Simulation summary

1. Zr4ZnIn [C2/m]: r2SCAN unscreened plasma energy of free electrons 3.35 eV, least unscreened plasma energy over polarisations 2.50 eV, lowest plasmon 15.34 eV, sunlight absorbed by an opaque piece 42 %, daylight through a 10 nm film 24 %, width of hyperbolic range 0.00 eV
2. Mg4Pd3Sn8 [P-4m2]: r2SCAN unscreened plasma energy of free electrons 4.91 eV, least unscreened plasma energy over polarisations 3.84 eV, lowest plasmon 13.47 eV, plasmonic quality −ε1/ε2 at 633 nm 0.61, sunlight absorbed by an opaque piece 26 %, daylight through a 10 nm film 18 %
3. ZnGa14Sn [P4/mmm]: r2SCAN unscreened plasma energy of free electrons 10.66 eV, least unscreened plasma energy over polarisations 10.42 eV, lowest plasmon 13.63 eV, plasmonic quality −ε1/ε2 at 633 nm 3.1, sunlight absorbed by an opaque piece 8 %, daylight through a 10 nm film 8 %
4. ZrNbFe4 [F-43m]: r2SCAN unscreened plasma energy of free electrons 3.59 eV, lowest plasmon 9.64 eV, plasmonic quality −ε1/ε2 at 633 nm 0.03, sunlight absorbed by an opaque piece 40 %, daylight through a 10 nm film 16 %, mean interband ε2 from 800 to 2500 nm 37
5. BaZn2Al2 [I4/mmm]: r2SCAN unscreened plasma energy of free electrons 5.37 eV, least unscreened plasma energy over polarisations 4.47 eV, lowest plasmon 11.24 eV, plasmonic quality −ε1/ε2 at 633 nm 0.05, sunlight absorbed by an opaque piece 40 %, daylight through a 10 nm film 21 %
6. BaCu6As4 [I4/mmm]: r2SCAN unscreened plasma energy of free electrons 4.38 eV, least unscreened plasma energy over polarisations 2.68 eV, lowest plasmon 2.18 eV, width of clear window above plasmon 0.00 eV, plasmonic quality −ε1/ε2 at 633 nm 1.9, sunlight absorbed by an opaque piece 41 %
7. LaCuC [C2/m]: r2SCAN unscreened plasma energy of free electrons 3.57 eV, least unscreened plasma energy over polarisations 2.75 eV, lowest plasmon 12.61 eV, plasmonic quality −ε1/ε2 at 633 nm 0.30, sunlight absorbed by an opaque piece 47 %, daylight through a 10 nm film 46 %
8. SrIrGa6 [P4/mmm]: r2SCAN unscreened plasma energy of free electrons 5.23 eV, least unscreened plasma energy over polarisations 4.10 eV, lowest plasmon 14.09 eV, plasmonic quality −ε1/ε2 at 633 nm 0.46, sunlight absorbed by an opaque piece 36 %, daylight through a 10 nm film 29 %
9. In9Ga2Bi [P4/mmm]: r2SCAN unscreened plasma energy of free electrons 7.77 eV, least unscreened plasma energy over polarisations 7.58 eV, lowest plasmon 11.38 eV, plasmonic quality −ε1/ε2 at 633 nm 1.8, sunlight absorbed by an opaque piece 12 %, daylight through a 10 nm film 13 %
10. Ni6Cu2N [Fm-3m]: r2SCAN unscreened plasma energy of free electrons 3.37 eV, plasmonic quality −ε1/ε2 at 633 nm 0.17, sunlight absorbed by an opaque piece 40 %, daylight through a 10 nm film 27 %, mean interband ε2 from 800 to 2500 nm 45
11. MgAu3In [P21/m]: r2SCAN unscreened plasma energy of free electrons 6.07 eV, least unscreened plasma energy over polarisations 4.73 eV, plasmonic quality −ε1/ε2 at 633 nm 1.1, sunlight absorbed by an opaque piece 25 %, daylight through a 10 nm film 26 %, width of hyperbolic range 0.00 eV
12. Ba2PtGaAl2 [P4mm]: r2SCAN unscreened plasma energy of free electrons 3.56 eV, least unscreened plasma energy over polarisations 1.46 eV, lowest plasmon 10.88 eV, plasmonic quality −ε1/ε2 at 633 nm 0.24, sunlight absorbed by an opaque piece 43 %, daylight through a 10 nm film 27 %